Crystal  Symmetry  Case  Theory  Result
TiTaMnNi  F4̄3m, no. 216  ε_biax = +0.5% in the (001) plane  r2SCAN  lowest zone-center optical phonon frequency (negative if imaginary) 173.2 cm-1
IrPtNi2Si2  P4mm  -  PBEsol  lowest zone-center optical phonon frequency (negative if imaginary) 97.24 cm-1
Hf₂N₂Se  P6₃/mmc, no. 194  -  r2SCAN  lowest zone-center optical phonon frequency (negative if imaginary) 51.54 cm-1; one-third of the trace of the high-frequency dielectric tensor 8.581; directionally averaged long-wavelength refractive index 2.929; extraordinary minus ordinary refractive index 0.118
InBiO₂  R3̄m, no. 166  -  PBEsol  lowest zone-center optical phonon frequency (negative if imaginary) 52.11 cm-1
BaV2PdO8  P-3  +2% biaxial strain in the (11-20) plane, other dimensions held  r2SCAN  lowest zone-center optical phonon frequency (negative if imaginary) 63.78 cm-1; one-third of the trace of the high-frequency dielectric tensor 5.141; directionally averaged long-wavelength refractive index 2.267
ZnBiBr  Cmcm, no. 63  lattice fixed to that of ZnBiI  r2SCAN+D3(BJ)  lowest zone-center optical phonon frequency (negative if imaginary) 20.12 cm-1
magnesium nitride (Mg₃N₂)  P6₃/mmc, no. 194  ε_biax = -1.5% in the (0001) plane  SG4  lowest zone-center optical phonon frequency (negative if imaginary) 135.2 cm-1
Cs₂PdH₄  P4₂/mnm, no. 136  +3.6% [001] uniaxial strain, lateral dimensions fixed  r2SCAN  lowest zone-center optical phonon frequency (negative if imaginary) 30.71 cm-1; one-third of the trace of the high-frequency dielectric tensor 2.728; directionally averaged long-wavelength refractive index 1.652; extraordinary minus ordinary refractive index 0.018